Calculated properties

crystal  symmetry  system  functional  remark  result
Ba2AgInO4  P4/mbm  temperature: 600, bands: hse06, carriers: holes, doping: 19  AMSET without the carriers' screening of phonons (r²SCAN's bands fitted to HSE06's, with spin-orbit coupling)  -  AMSET thermopower at 600 K for 10¹⁹ cm⁻³ hole doping 381 uV/K; maximum p-type power factor at 600 K from AMSET 2.5 μW/(cm K²); p-type PF_max (AMSET, best axis, 600 K) 3.7 μW/(cm K²); best-to-worst-axis S²σ ratio at 600 K from AMSET, at the hole concentration that maximises the best-axis S²σ 39.9; dimensionless figure of merit at 600 K, optimized over hole concentration, for an assumed phonon thermal conductivity 0.13
U2Ni3Si6  Cmmm  -  r²SCAN, for the best-conducting or the mean polarisation  above a zero of ε1 at 0.23 eV that is too damped to count  ħω_p of the lowest plasmon (most conductive polarisation or polarisation average) 17.64 eV
kesterite Ag₂ZnSiSe₄  -  -  r²SCANh  -  static εr 9.2
tetragonal Mg₂HgZnSe₄  I-42m, No. 121  temperature: 300, mass of: Zn, mass: 112.4  Boltzmann equation in r²SCAN+rVV10, with Zn's mass set to 112.4  -  off-diagonal share of the phonon thermal conductivity at 300 K from r2SCAN Boltzmann transport with one atomic species assigned a different mass 4.30 %; 4-phonon to total scattering rate ratio τ_4ph⁻¹/τ_tot⁻¹ for heat-carrying modes with one element's mass rescaled (phonon BTE, r2SCAN, 300 K) 23.7 %; mean free path above which phonons carry half of the heat at 300 K (Boltzmann transport equation, r²SCAN, altered mass for one element) 41.2 nm; BTE-calculated LTC along the a axis at 300 K using r2SCAN with one element assigned a different mass 2.58 W m-1 K-1; r2SCAN lattice thermal conductivity κ_lat in the b direction at 300 K from the Boltzmann transport equation with one element's mass altered 2.58 W m-1 K-1; phonon thermal conductivity in the c direction at 300 K from the BTE with r2SCAN force constants and one element assigned a different mass 1.75 W m-1 K-1